Calculated properties

a free-standing (101) film of 6 cation layers cut from rutile (P42/mnm) TiO2, bare
functional: r2SCAN on r2SCAN+rVV10 geometries
remark: not checked against measurements; these methods wrongly put other TiO2 phases below rutile
energy relative to bulk rutile (P42/mnm): 322.0 meV per cation